Calculated properties

| Compound | Theory | Remark | Result |
|---|---|---|---|
| Cl_i in a-In-Ga-Zn-O (In:Ga:Zn = 4:1:1) | DD-PBE0 | a learned potential made the glass; not checked against measurements; a lower hop is often missed; one hop doesn't show how mobile it is | σ_site of the lowest single-jump barrier for Cl migration, charge -1 0.46 eV |
| O interstitial in an amorphous In-Ga mixed oxide (In:Ga = 3:1 by moles of metal) | HISS | a learned potential made the glass; not checked against measurements; it may sooner change its charge at most sites; a lower hop is often missed | standard deviation over sites of the lowest single-hop barrier (charge 0, the O-O bond passes to another pair of O) 0.19 eV |
| O-site vacancy in 5:1 In:La amorphous oxide (cation atomic ratio) | r²SCAN | a learned potential made the glass; not checked against measurements | σ over sites of the lowest single-hop barrier for vacancy migration, charge +2 0.18 eV |
| an O vacancy holding one H in amorphous In-Sn-Zn oxide (In:Sn:Zn = 4:1:1) | HISS | a learned potential made the glass; not checked against measurements; in r2SCAN it would probably ionise first at some sites | σ(Ea,min) over sites for a single metal-to-metal H hop, q = +1 0.67 eV; σ of the lowest single-hop energy barrier over sites, metal-bound H → hydroxyl, charge +1 0.41 eV |
| O_i in a-In-Ga-Zn-O (In:Ga:Zn = 4:2:3) | HSE06 (relaxed in HSE06) | a learned potential made the glass; not checked against measurements; it may sooner change its charge at some sites; a lower hop is often missed; the sites that gave a value needn't be typical | standard deviation over sites of the lowest single-hop barrier (charge -2, the spare oxide ion moves on) 0.32 eV |
| O-site vacancy in 1:1 Ga:Sn amorphous oxide (cation atomic ratio) | DD-PBE0 | a learned potential made the glass; not checked against measurements | σ over sites of the lowest single-hop barrier for vacancy migration, charge +2 0.39 eV |
| Cl on O's site in amorphous InGaZnO4 of low density (5.24 g/cm³) | HISS | a learned potential made the glass; not checked against measurements; only 4 of 8 sites gave a value; a lower hop is often missed; one hop doesn't show how mobile it is; the sites that gave a value needn't be typical | σ_site of the lowest single-jump barrier for Cl migration, charge +1 1.06 eV |